First-principles data

[MACE-MPA-0 (machine-learned potential)] ordered Na₀.₅Li₀.₅Si [Imm2] (remark: doubtful: it relaxed to a cell whose proportions differ from the given one's by over 8%; without LO-TO splitting): highest Γ-point phonon frequency = 525 cm-1
[SevenNet-l3i5 (machine-learned potential)] Co1 Ni2 Si8 W1 [P2/m] (remark: without LO-TO splitting): highest Γ-point phonon frequency = 401 cm-1